First-principles data

Formula; Symmetry; Case; Theory; Remark; Isotropic ¹⁷O hyperfine coupling a [MHz]; Axial ¹⁷O hyperfine coupling b (A∥ = a + 2b) [MHz]; Quadrupole coupling eQVzz/h of ¹⁷O [MHz]; Net spin on the atom (in its Voronoi cell) [electrons]
HfO2; Pca21; Si on Hf's site next to interstitial O, charge +1, spin 1/2, about C1 symmetry, nucleus: O with 4 Hf at 2.10 to 2.27 Å, 3.47 Å from the atom with the most spin; DD-PBE0 on HSE06 geometries; the electron may be partly the host's own; -8.14; -5.27; -1.37; 0.029
theta-Al2O3; -; N_O–H_i complex, charge -1, spin 1/2, on the O site with 3 Al at a mean 1.83 Å, about Cs symmetry, nucleus: O with 4 Al at 1.84 to 2.00 Å, 2.38 Å from the atom with the most spin, mean of 2 alike; DD-PBE0 on HSE06 geometries; this charge is never the stable one; -55.0; -4.14; -0.71; 0.034
monoclinic ZrO2; P21/c; Mg on Zr's site next to a vacancy of O, charge -1, spin 1/2, on the O site with 3 Zr at a mean 2.09 Å, about C1 symmetry, nucleus: O with 4 Zr at 2.16 to 2.28 Å, 2.23 Å from the atom with the most spin; PBEsol on HSE06 geometries; -; -6.67; -1.57; -0.55; 0.012